Calculated properties

Formula & Symmetry & System & Method & Remark & Result \\
\hline
amorphous indium gallium zinc oxide with an atomic ratio of In:Ga:Zn = 4:2:3 & - & In atom (bonded to 5 O; 3.60 Å from the defect) at an O vacancy holding one H (charge -1; as H on metal; the missing O was bonded to 1 In, 1 Ga and 1 Zn; nearest metals Ga at 1.4 Å, In at 1.8 Å, Zn at 2.2 Å, In at 3.2 Å and Zn at 3.3 Å) & r²SCAN & not checked against measurements; a learned potential made the glass; it may ionize in a larger cell; metals trap two of the electrons, and in HSE06 such forms are almost never as stable as charge +1; without the cell's charged background, about 0.2 eV higher per unit of positive charge; with the core hole its sign may differ & In 1s binding energy shift in the initial-state approximation, relative to the In mean in the pristine film -0.22 eV; initial-state ΔBE(In 1s) vs. the same atom without the defect -0.04 eV \\
InGaZnO4 in the amorphous state & - & H atom (neighbours Ga at 1.83 Å (which has 5 O), In at 1.88 Å (4 O); nearest O at 2.54 and 2.57 Å) at interstitial H (charge -1; as H on metal; nearest metals Ga at 1.8 Å, In at 1.9 Å, Ga at 2.7 Å, Zn at 3.0 Å and In at 3.1 Å) & HSE06 on r2SCAN geometries & such values missed their lab check, which had only other elements; a learned potential made the glass; usually not the lowest form at this charge & ²H NMR quadrupolar coupling parameter C_Q 0.058 MHz; quadrupolar asymmetry parameter ηQ 0.29 \\
methylated a-SiO2 (SiOCH model) with 2.8 Si-CH3 and 1.4 OH per nm² & - & reaction [C4H10O3Si]H* + RuO4 → [C4H10O3Si]ORuO2(OH)* at a full inhibitor layer of butyltrihydroxysilane (bound by Si(nBu)(OH)3 → SiC4H11O3* + H*; 2.8 per nm²), 10 Pa gas pressure, 1.45 nm² cell & transition-state theory on rev-vdW-DF2//r2SCAN+rVV10 & not checked against measurements; an unconfirmed saddle; one patch of a glass that a learned potential made; the product can fall back, so it assumes a further step that takes 1 s; the slab may have a lower form; with estimated vibrations & log10 of the net turnover frequency in s⁻¹ at 150 °C, neglecting competing reactions -5.3; log10 of the net turnover frequency in s⁻¹ at 250 °C, neglecting competing reactions -6.4; log10 of the net turnover frequency in s⁻¹ at 350 °C, neglecting competing reactions -7.5 \\
isolated neutral Rh–Cd atom pair & - & lowest state found, classical two-body scattering using the repulsive portion of V(R), COM collision energy & scalar-relativistic ωB97M-V & not checked against measurements & σm at 100 eV 5.17 Å²; σm at 300 eV 3.30 Å²; σm at 1000 eV 1.86 Å²; σm at 3000 eV 1.03 Å² \\
clean (110) surface of molybdenum & - & bis(ethylbenzene)molybdenum adsorbed on a full inhibitor layer of trimethoxy(propyl)silane (bound by Si(nPr)(OMe)3 → SiC5H13O2* + CH2O* + ½ H2; 2.0 per nm²), less one molecule per cell,, 10 Pa gas pressure, 1.54 nm² cell & transition-state theory on r2SCAN+rVV10 & not checked against measurements; with estimated vibrations & log10 of the fractional coverage of physisorbed or chemisorbed intact molecules in equilibrium with the gas at 250 °C, not counting reactions -0.3 \\
cubic TiRu & Pm-3m & APB on (112), R = 1/2[11-1] & PBEsol on r2SCAN geometries & the same calculation in r2SCAN missed its lab check & fault energy per unit area 1366 mJ/m² \\
the CsCl-type IrAl(110) / 7.9 C atoms per nm² / CsCl-type IrAl(110) junction & - & listed from the bottom up, close-packed rows parallel & r²SCAN & an idealized interface; a lower structure may exist & average QTAIM (Bader) charge of the interlayer C atoms -0.69 e; minimum C-Al internuclear distance 1.98 Å; minimum C-Ir internuclear distance 2.04 Å \\
TS of the silylation TaCl5(g) + Si2Cl6(g) → Ta(SiCl3)Cl4(g) + SiCl4(g) & - & on the singlet potential energy surface & ωB97X-D3(BJ) & - & interatomic distance R(Ta-Cl) of the cleaving bond 2.68 Å; bond order (Mayer) of the Ta–Cl bond undergoing cleavage 0.41; breaking-bond distance r(Si–Si) 2.69 Å; breaking-bond Si-Si bond order (Mayer) 0.53; incipient Ta–Si bond distance 3.24 Å; Ta–Si Mayer bond order (forming bond) 0.20 \\